Simulation summary

| crystal | case | method | remark | ZPE(TS) − ZPE(initial state), H isotope [eV] | zero-point energy contribution to the forward reaction barrier for deuterium [eV] | zero-point contribution to the barrier of the back reaction with hydrogen [eV] | zero-point contribution to the barrier of the back reaction with deuterium [eV] | zero-point energy of the products minus that of the reactants, with hydrogen [eV] | ZPE correction to the reaction energy (D) [eV] |
|---|---|---|---|---|---|---|---|---|---|
| Si dangling bond backed by two O and one Si near the SiO$_{2}$/Si(110) interface | 1.4 Å into the amorphous SiO2 from interface 1, total charge +1, reaction: Si-H + H on an anion → bare Si + H2 | r2SCAN meta-GGA | one path at one site in one model; only H's modes are counted; the same calculation in HSE06 missed its lab check | -0.148 | -0.105 | -0.021 | -0.015 | -0.127 | -0.090 |
| a regular O atom near the interface of SiO2 on the polar faces of 4H-SiC | 0.9 Å into the amorphous SiO2 from interface 1, the Si face, (0001), of 4H-SiC against SiO2, total charge +1, reaction: H in a bond of the channel → H on the interface's O | r2SCAN meta-GGA | one path at one site in one model; only H's modes are counted; not checked against measurements | -0.105 | -0.075 | -0.139 | -0.098 | 0.033 | 0.023 |